Simulation summary

- BaRh2Si [R-3m]: MACE-MPA-0 (machine-learned potential) elastic stiffness constant C44 23.12 GPa, ν_VRH 0.322, longitudinal sound speed in the polycrystalline material 3.912 km/s, transverse elastic wave velocity in the polycrystal 2.006 km/s, Debye temperature derived from elastic moduli 237.3 K
- Nb6CN5 [P-6m2]: PET-OMat-S (machine-learned potential) elastic stiffness constant C44 178.9 GPa, ν_VRH 0.234, longitudinal sound speed in the polycrystalline material 8.483 km/s, transverse elastic wave velocity in the polycrystal 4.997 km/s, Debye temperature derived from elastic moduli 736.5 K
- HfPdAgZn [F-43m]: PBEsol elastic stiffness constant C44 46.16 GPa, directionally averaged bare plasma frequency 4.828 eV, direction-averaged ρλ 11.12 10⁻¹⁶ Ω m², ν_VRH 0.425
- AuZr4 [#139]: MACE-MPA-0 (machine-learned potential) elastic stiffness constant C44 57.82 GPa, ν_VRH 0.368, longitudinal sound speed in the polycrystalline material 4.225 km/s, transverse elastic wave velocity in the polycrystal 1.930 km/s, Debye temperature derived from elastic moduli 231.1 K
- AgAlLaY [#216]: HSE06 elastic stiffness constant C44 35.67 GPa, ν_VRH 0.291, longitudinal sound speed in the polycrystalline material 4.104 km/s, transverse elastic wave velocity in the polycrystal 2.226 km/s, Debye temperature derived from elastic moduli 248.0 K
- BaFTe2Y [#123]: PET-MAD-S 1.6+D3(BJ) (machine-learned potential) elastic stiffness constant C44 17.14 GPa, ν_VRH 0.255, longitudinal sound speed in the polycrystalline material 4.165 km/s, transverse elastic wave velocity in the polycrystal 2.390 km/s, Debye temperature derived from elastic moduli 250.1 K
- ordered Ba0.5Sr0.5SeO4 [#148]: MACE-MPA-0+D3(BJ) (machine-learned potential) elastic stiffness constant C44 32.14 GPa, ν_VRH 0.316, longitudinal sound speed in the polycrystalline material 4.042 km/s, transverse elastic wave velocity in the polycrystal 2.097 km/s, Debye temperature derived from elastic moduli 277.6 K
- Ge2Pb3Sn [#156]: PET-OMat-S (machine-learned potential) elastic stiffness constant C44 9.62 GPa, ν_VRH 0.382, longitudinal sound speed in the polycrystalline material 2.387 km/s, transverse elastic wave velocity in the polycrystal 1.043 km/s, Debye temperature derived from elastic moduli 107.7 K
- AuBa2CuO4 [#123]: SevenNet-0 (machine-learned potential) elastic stiffness constant C44 15.09 GPa, ν_VRH 0.322, longitudinal sound speed in the polycrystalline material 3.878 km/s, transverse elastic wave velocity in the polycrystal 1.989 km/s, Debye temperature derived from elastic moduli 253.4 K
- Cu2Pd3W [#123]: PET-OMAD-S (machine-learned potential) elastic stiffness constant C44 118.1 GPa, ν_VRH 0.323, longitudinal sound speed in the polycrystalline material 4.831 km/s, transverse elastic wave velocity in the polycrystal 2.471 km/s, Debye temperature derived from elastic moduli 345.0 K
- Pb4SSnTe4 [#166]: PET-OMat-S (machine-learned potential) elastic stiffness constant C44 33.30 GPa, ν_VRH 0.289, longitudinal sound speed in the polycrystalline material 2.965 km/s, transverse elastic wave velocity in the polycrystal 1.615 km/s, Debye temperature derived from elastic moduli 167.0 K
- SrGa2P2 [R-3m]: PBEsol elastic stiffness constant C44 48.04 GPa, ν_VRH 0.216, longitudinal sound speed in the polycrystalline material 5.374 km/s, transverse elastic wave velocity in the polycrystal 3.235 km/s, Debye temperature derived from elastic moduli 380.6 K
- GeO6Pb3 [#148]: MACE-MPA-0 (machine-learned potential) elastic stiffness constant C44 38.71 GPa, ν_VRH 0.324, longitudinal sound speed in the polycrystalline material 4.334 km/s, transverse elastic wave velocity in the polycrystal 2.213 km/s, Debye temperature derived from elastic moduli 307.2 K
- AlBGa3Sb5 [#160]: PET-MAD-S 1.6 (machine-learned potential) elastic stiffness constant C44 32.22 GPa, ν_VRH 0.243, theoretical Vickers hardness (Hv, empirical model) 5.211 GPa, longitudinal sound speed in the polycrystalline material 4.377 km/s, transverse elastic wave velocity in the polycrystal 2.550 km/s, Debye temperature derived from elastic moduli 281.5 K
- ordered NaAgSe0.5Te0.5 [#187]: PET-OMAD-S (machine-learned potential) elastic stiffness constant C44 9.68 GPa, ν_VRH 0.324, longitudinal sound speed in the polycrystalline material 3.078 km/s, transverse elastic wave velocity in the polycrystal 1.572 km/s, Debye temperature derived from elastic moduli 183.1 K
- ordered AlP0.2Sb0.8 [#82]: PET-OMat-S+D3(BJ) (machine-learned potential) elastic stiffness constant C44 42.44 GPa, ν_VRH 0.274, theoretical Vickers hardness (Hv, empirical model) 4.832 GPa, longitudinal sound speed in the polycrystalline material 5.059 km/s, transverse elastic wave velocity in the polycrystal 2.823 km/s, Debye temperature derived from elastic moduli 311.9 K
- AlNb3SnW3 [#146]: PET-OMAD-S (machine-learned potential) elastic stiffness constant C44 98.99 GPa, ν_VRH 0.314, longitudinal sound speed in the polycrystalline material 5.032 km/s, transverse elastic wave velocity in the polycrystal 2.622 km/s, Debye temperature derived from elastic moduli 341.6 K
- CaAg2As2 [P-3m1]: MACE-MPA-0 (machine-learned potential) (remark: doubtful: it relaxed to a cell whose proportions differ from the given one's by over 8%) elastic stiffness constant C44 16.61 GPa, ν_VRH 0.341, longitudinal sound speed in the polycrystalline material 3.384 km/s, transverse elastic wave velocity in the polycrystal 1.661 km/s, Debye temperature derived from elastic moduli 195.4 K
- LiFeZrSnO6 [R3]: rigid-ion Morse (force field) (remark: not the ground state) elastic stiffness constant C44 65.76 GPa, maximum phonon frequency at Γ (simulation cell) 803.4 cm-1, excess enthalpy over a mechanical mixture of R3 LiFeSn2O6 and R3 LiFeZr2O6 2.079 meV/atom, ν_VRH 0.295, longitudinal sound speed in the polycrystalline material 6.878 km/s, transverse elastic wave velocity in the polycrystal 3.712 km/s
- Hg7S5Se2 [R3m]: PBEsol elastic stiffness constant C44 13.13 GPa, ν_VRH 0.378, longitudinal sound speed in the polycrystalline material 3.162 km/s, transverse elastic wave velocity in the polycrystal 1.401 km/s, Debye temperature derived from elastic moduli 158.3 K
- ReTa4 [#166]: MACE-MPA-0 (machine-learned potential) elastic stiffness constant C44 95.06 GPa, ν_VRH 0.360, longitudinal sound speed in the polycrystalline material 4.764 km/s, transverse elastic wave velocity in the polycrystal 2.231 km/s, Debye temperature derived from elastic moduli 289.0 K
- Au9Nb2Sb [#164]: PBEsol elastic stiffness constant C44 8.13 GPa, ν_VRH 0.475, longitudinal sound speed in the polycrystalline material 3.221 km/s, transverse elastic wave velocity in the polycrystal 0.700 km/s, Debye temperature derived from elastic moduli 91.05 K
- GeIrMgSc [#216]: PBEsol elastic stiffness constant C44 87.66 GPa, ν_VRH 0.392
- Mo2IrNiCu2Al2 [P-4m2]: PET-OMat-S (machine-learned potential) (remark: doubtful: it relaxed to a cell whose proportions differ from the given one's by over 8%) elastic stiffness constant C44 74.04 GPa, ν_VRH 0.372, longitudinal sound speed in the polycrystalline material 5.186 km/s, transverse elastic wave velocity in the polycrystal 2.342 km/s, Debye temperature derived from elastic moduli 328.8 K
- Ga5NAs4 [I-4]: GFN1-xTB (tight binding) elastic stiffness constant C44 41.25 GPa, ν_VRH 0.275, theoretical Vickers hardness (Hv, empirical model) 4.954 GPa, longitudinal sound speed in the polycrystalline material 4.516 km/s, transverse elastic wave velocity in the polycrystal 2.515 km/s, Debye temperature derived from elastic moduli 301.2 K
- CdInPTe [#160]: LDA elastic stiffness constant C44 18.06 GPa, ν_VRH 0.330, longitudinal sound speed in the polycrystalline material 3.906 km/s, transverse elastic wave velocity in the polycrystal 1.968 km/s, Debye temperature derived from elastic moduli 215.2 K
- ordered AlP0.25As0.5Sb0.25 [#160]: PET-OMat-S (machine-learned potential) elastic stiffness constant C44 32.18 GPa, ν_VRH 0.260, theoretical Vickers hardness (Hv, empirical model) 5.443 GPa, longitudinal sound speed in the polycrystalline material 5.640 km/s, transverse elastic wave velocity in the polycrystal 3.211 km/s, Debye temperature derived from elastic moduli 366.5 K
- FeGeN2 [#194]: PET-OMat-S (machine-learned potential) elastic stiffness constant C44 134.1 GPa, ν_VRH 0.222, longitudinal sound speed in the polycrystalline material 6.966 km/s, transverse elastic wave velocity in the polycrystal 4.164 km/s, Debye temperature derived from elastic moduli 629.0 K
- Au2Pd2Sn [#139]: PET-OMAD-S (machine-learned potential) elastic stiffness constant C44 39.70 GPa, ν_VRH 0.446
- AlAsNTl [#160]: PET-OMat-S (machine-learned potential) elastic stiffness constant C44 8.38 GPa, ν_VRH 0.384, longitudinal sound speed in the polycrystalline material 3.454 km/s, transverse elastic wave velocity in the polycrystal 1.500 km/s, Debye temperature derived from elastic moduli 187.8 K
- ordered In0.6Ga0.4Sb [#160]: PET-OMAD-S (machine-learned potential) elastic stiffness constant C44 19.65 GPa, ν_VRH 0.287, theoretical Vickers hardness (Hv, empirical model) 3.262 GPa, longitudinal sound speed in the polycrystalline material 3.583 km/s, transverse elastic wave velocity in the polycrystal 1.957 km/s, Debye temperature derived from elastic moduli 204.3 K
- BaCsHgSb [#216]: PBEsol elastic stiffness constant C44 16.00 GPa, ν_VRH 0.273, longitudinal sound speed in the polycrystalline material 2.473 km/s, transverse elastic wave velocity in the polycrystal 1.382 km/s, Debye temperature derived from elastic moduli 136.6 K